tetragonal Cs2Zn3SnP4 (space group P42/mcm, No. 132) / GGA-PBE / ρ: 4.47 g/cm3 / energy above the convex hull of competing phases: 35 meV atom⁻¹ / crystal binding energy relative to isolated atoms: 2.51 eV atom⁻¹ / density of states at the Fermi level: 0.03 per eV per atom
marcasite-type OsP2 (space group Pnnm, No. 58) / r²SCAN / ρ: 9.44 g/cm3 / crystal binding energy relative to isolated atoms: 5.57 eV atom⁻¹; vs experimental value: density = 9.541 g/cm³ (x-ray)